| formula | case | method | remark | quadrupole coupling C_Q of ⁷¹Ga [MHz] |
|---|---|---|---|---|
| amorphous InGaZnO4 (cooled at 3 K/ps) | Ga atom (bonded to 4 O at 1.81 to 1.86 Å), defect-free, quenched sample 4 | r2SCAN with semicore states | such values missed their lab check; a learned potential made the glass | -16.5 |